According to DFT-r2SCAN, HfTiBiP in P-3m1, trigonal has a DOS(E$_F$) of 0.29 per eV per atom.